Formula & Space group & Case & Method & Remark & Result \\
\hline
rubidium tetrafluorozincate (Rb$_{2}$ZnF$_{4}$) & I4/mmm, #139 & in the Rb$_{2}$CdF$_{4}$ lattice & PBEsol & - & lowest optical phonon at the zone centre (negative if imaginary) 33.86 cm⁻¹ \\
W$_{3}$Rh$_{5}$ & Amm2, #38 & - & LDA & - & density of states within about 0.4 eV of the Fermi level 0.765 states/eV per atom \\
Ba$_{4}$SSe$_{3}$ & Cmmm, #65 & +2.4% isotropic strain within the (100) plane & r2SCAN & - & computed band gap 2.4 eV \\
Te$_{3}$SeO$_{8}$ & C2, #5 & under an applied pressure of 2 GPa & HSE06 & - & lattice constant a 6.696 Å; lattice constant b 6.852 Å; lattice constant c 7.486 Å; density 5.703 g/cm³; mean distance to the nearest neighbour 1.823 Å; shortest distance from Se to its first shell of neighbours 1.676 Å \\
MgCdHg$_{2}$Se$_{4}$ & I-42m, #121 & uniaxial strain ε = -0.8% along [100] & HSE06 & without LO-TO splitting & highest zone-center phonon frequency 271 cm⁻¹ \\
RuRh$_{3}$ & Cmmm, #65 & - & vdW-DF2 & - & density of states within about 0.2 eV of the Fermi level 1.534 states/eV per atom; mean Fermi velocity 4.111 10⁵ m/s \\
Hf2N2O & I4/mmm & - & PBEsol & - & formation energy -2.3 eV per atom \\
Ge4SSeTe2 & R3m & - & HSE06 & - & computed smallest direct gap 1.241 eV \\